Crystal	Symmetry	Case	Method	Height above the unrelaxed step edge [Å]	Offset from the unrelaxed step edge towards the lower terrace [Å]	Shortest In-Cu distance [Å]
cubic Cu	Fm-3m	solute element In at the (111)-oriented free surface, surface: vicinal (332) (unreconstructed), step: B (close-packed, triangular microfacet), terrace width: 11.7 Å, line density: 1 In/7.6 Å of step, site: substitutional In_Cu in the step edge	PBEsol	0.26	0.15	2.60